| Compound | Symmetry | System | Method | Remark | Result |
|---|---|---|---|---|---|
| LuO2 | P-1 | - | HSE06 | - | density of states within about 0.2 eV of the Fermi level 0.159 states/eV per atom |
| Nb3B4 | Immm | (100) in-plane biaxial strain of -2.4% | HSE06 | - | density of states within about 0.2 eV of the Fermi level 0.232 states/eV per atom; energy relative to the unstrained cell 25.72 meV/atom; mean in-plane stress, positive in tension -17.39 GPa |
| Ni3N | P6322 | - | BLYP | - | density of states within about 0.2 eV of the Fermi level 0.591 states/eV per atom |
| Hf3Si2 | P4/mbm | (001) in-plane biaxial strain of -0.5% | PBEsol | - | density of states within about 0.2 eV of the Fermi level 0.708 states/eV per atom; energy relative to the unstrained cell 0.574 meV/atom; mean in-plane stress, positive in tension -1.212 GPa |
| Sn2Cd3Se2Te3 | R3m | - | optB88-vdW | - | density of states within about 0.2 eV of the Fermi level 0.179 states/eV per atom |
| In5PSb4 | R3m | (0001) in-plane biaxial strain of +3% | r2SCAN+SOC | - | density of states within about 0.2 eV of the Fermi level 0.036 states/eV per atom; energy relative to the unstrained cell 16.93 meV/atom; mean in-plane stress, positive in tension 2.594 GPa |
| RbCoSe2 | I-4m2 | - | LDA | - | density of states within about 0.2 eV of the Fermi level 0.882 states/eV per atom |
| Fe7Pd | R-3m | - | r²SCAN | - | density of states within about 0.2 eV of the Fermi level 0.473 states/eV per atom; spin polarisation near the Fermi level -48.78 %; largest spin moment on one atom 3.058 μB |
| VTa3 | P4/mmm | keeping the VW3 lattice | WC | - | density of states within about 0.2 eV of the Fermi level 1.374 states/eV per atom; mean Fermi velocity 4.846 10⁵ m/s |
| Zr3S2SeTe3 | R3 | - | optB86b-vdW | - | density of states within about 0.2 eV of the Fermi level 0.221 states/eV per atom |
| Ti2Si | P4/nmm | - | LDA | - | density of states within about 0.2 eV of the Fermi level 0.846 states/eV per atom |
| PtPdCu6 | P4/mmm | - | r²SCAN | - | density of states within about 0.2 eV of the Fermi level 0.383 states/eV per atom |
| TiPtAl2 | P4/mmm | - | r²SCAN | - | density of states within about 0.2 eV of the Fermi level 0.336 states/eV per atom; mean Fermi velocity 4.197 10⁵ m/s; Drude plasma energy (along c) 4.312 eV; resistivity times mean free path, ρλ (mean over directions) 19.57 10⁻¹⁶ Ω m²; resistivity times mean free path, ρλ (in the basal plane) 20.79 10⁻¹⁶ Ω m²; resistivity times mean free path, ρλ (along c) 17.52 10⁻¹⁶ Ω m² |
| ScZrRuPt | F-43m | - | SOGGA | - | density of states within about 0.2 eV of the Fermi level 0.737 states/eV per atom; mean Fermi velocity 4.438 10⁵ m/s |
| VS2 | R-3m | - | LDA | - | density of states within about 0.2 eV of the Fermi level 0.824 states/eV per atom; mean Fermi velocity 2.647 10⁵ m/s; largest spin moment on one atom 0.000 μB |
| NbAu2 | Cmcm | - | r²SCAN | - | density of states within about 0.2 eV of the Fermi level 0.467 states/eV per atom; Drude plasma energy (mean over directions) 3.730 eV; resistivity times mean free path, ρλ (mean over directions) 17.06 10⁻¹⁶ Ω m² |
| LaYPtPd | Amm2 | - | r2SCAN+SOC | - | density of states within about 0.2 eV of the Fermi level 0.658 states/eV per atom; mean Fermi velocity 4.533 10⁵ m/s |
| Pd3Au | I4/mmm | (100) in-plane biaxial strain of -2.25% | PBEsol | - | density of states within about 0.2 eV of the Fermi level 1.498 states/eV per atom; mean Fermi velocity 2.505 10⁵ m/s; energy relative to the unstrained cell 7.054 meV/atom; mean in-plane stress, positive in tension -3.660 GPa |
| C54 TiSi2 | Fddd | +1.6% biaxial strain in the (100) plane | LDA | - | density of states within about 0.2 eV of the Fermi level 0.391 states/eV per atom |
| YPdRhGe2 | I-4m2 | - | LDA (VWN) | - | density of states within about 0.2 eV of the Fermi level 0.700 states/eV per atom |
| Hf3S3Se2Te | P3m1 | - | rev-vdW-DF2 | - | density of states within about 0.2 eV of the Fermi level 0.195 states/eV per atom |
| VMo3N4 | P-6m2 | +3.6% shear strain between [0001] and [1-100] | SOGGA11 | - | density of states within about 0.2 eV of the Fermi level 0.370 states/eV per atom |
| ScHfAu2 | Fm-3m | - | HSE06 | - | density of states within about 0.2 eV of the Fermi level 0.628 states/eV per atom; mean Fermi velocity 5.260 10⁵ m/s |
| Sc3AgAl2 | P4/mmm | - | r²SCAN | doubtful | density of states within about 0.2 eV of the Fermi level 0.592 states/eV per atom |